Simulation summary

Within optB86b-vdW, a bilayer of GaSe-type In2SSe (S-In-In-Se from the bottom) midway between AbbA BccB and AbbA CaaC stacking (stacking written from the bottom layer up, anion sites capitalized) (remark: not checked against measurements; sensitive to the choice of valence shells) is found to have a relative energy with respect to AbbA BccB stacking of 21.04 meV per unit cell and a perpendicular distance between facing atomic planes of neighbouring layers of 3.113 Å.